DFT results

Formula, Symmetry, Case, Theory, Remark, Result, experiment
tetragonal CN4Nb5, "I4/m, No. 87", -, PBEsol, without LO-TO splitting, top zone-centre optical mode 676 cm-1, -
CHf, -, "thin (001)-oriented layer, about 12 Å thick, with Zr for the outermost Hf", PBE, -, density of electronic states g(E) within roughly 0.2 eV on either side of the Fermi level 0.158 states/eV per atom, -
Fe2SeTe, P-6m2, "(11-20) surface, 7.8 Å film", PBE, doubtful: it includes the strain energy of another functional's geometry, surface energy γ 0.91 J m-2, -
B1 NZr, -, "P_N defect, 1 in 16", r2SCAN, -, lattice parameter along the a axis 4.638 Å; avg. dopant–NN distance (6 neighbors) 2.448 Å; ΔV/V (per-atom volumes) 3.310 %, -
B20 CoGe, "P2_13, No. 198", "(001) slab, 6.9 Å film", LDA, -, work function Φ 4.52 eV, -
cubic SnTe, -, "(001) slab, 9.4 Å film", WC, doubtful: it includes the strain energy of another functional's geometry, surface energy γ 0.28 J m-2, -
hexagonal ordered InSe0.5S0.5, "P-6m2, No. 187", "Si_In defect (next to 1 In and 3 Se), under +0.8% of biaxial strain in the (0001) plane, 6.25% Si", PBE+D3(BJ), doubtful, total spin moment m_s of the cell 0.308 Bohr magnetons; largest on-site spin moment 0.028 Bohr magnetons, -
tetragonal Se2Si, "I-42d, No. 122", "(110) slab, 8.5 Å film", PBE, -, ionization potential (IP) 6.16 eV, -
W3Mo, Cmmm, "(010) surface, 9.0 Å film", PBE, -, density of electronic states g(E) within roughly 0.2 eV on either side of the Fermi level 0.793 states/eV per atom, -
α-SnO, P4/nmm, "sheet, 2 layers", LDA, -, EA 3.95 eV, "SnO (P4/nmm): electron affinity = 3.8 eV (printed film about 4 nm thick, UPS)"
alpha-cristobalite O2Si, "P4_12_12, No. 92", "(001) slab, 5.3 Å film", MACE-MPA-0 (machine-learned potential), -, surface energy γ 1.90 J m-2, O2Si (phase not stated): mean surface energy = 0.287 J/m²
orthorhombic AsCr, "Pnma, No. 62", "(010) slab, 3.6 Å film", r2SCAN, doubtful: it includes the strain energy of another functional's geometry, surface energy γ 0.72 J m-2, -
cubic C3GeSi4, "P-43m, No. 215", "P_Si defect, 1 in 32", r2SCAN+D3(BJ), -, density of electronic states g(E) within roughly 0.4 eV on either side of the Fermi level 0.052 states/eV per atom, -
rhombohedral As3PTlY3Zn, "R3m, No. 160", -, HSE06@PBE, -, theoretical E_g 1.37 eV, -
orthorhombic O2Zr, "Pca2_1, No. 29", "(100) slab, 5.3 Å film", PBE0@PBE, -, theoretical E_g 6.38 eV, bulk O2Zr (phase not stated): band gap = 5.8 eV (indirect)
CrSb2, Pnnm, "(010) surface, 13.5 Å film", PBEsol, -, surface energy γ 1.06 J m-2, -
monoclinic As6B5Ga, "Cm, No. 8", "Se_As defect (site 5 of 6), 1 in 18", PBE, -, ΔE_sub 1.48 eV, -
CoCuSn, P63/mmc, "(11-20) surface, 8.5 Å film", PBE, -, work function Φ 4.41 eV, -
B20 MnSi, -, "(001) slab, 8.9 Å film", WC, doubtful: it includes the strain energy of another functional's geometry, surface energy γ 2.40 J m-2, -
hexagonal C3Si2Ti, "P6_3mc, No. 186", "N_C defect (next to 1 Si and 3 Ti), 16.7% N", PBE+U, "doubtful: the moment doesn't fit the electron count, so bands are partly filled on this k-mesh", total spin moment m_s of the cell 0.880 Bohr magnetons; largest on-site spin moment 0.511 Bohr magnetons, -
theta-Al2O3, -, "(100) slab, 5.8 Å film", HSE06@PBE, -, theoretical E_g 5.98 eV, "bulk Al2O3 (θ, C2/m): band gap = 7.4 eV"
Na4OBr2, I4/mmm, "(001) surface, 21.8 Å film", PBE, -, surface energy γ 0.18 J m-2, -
LaPdGa3, I-4m2, "(100) surface, 4.2 Å film", PBE, -, density of electronic states g(E) within roughly 0.2 eV on either side of the Fermi level 0.522 states/eV per atom, -
orthorhombic MoSi6Ti2, "C222, No. 21", "(001) slab, 19.4 Å film", PBEsol, -, density of electronic states g(E) within roughly 0.2 eV on either side of the Fermi level 0.515 states/eV per atom, -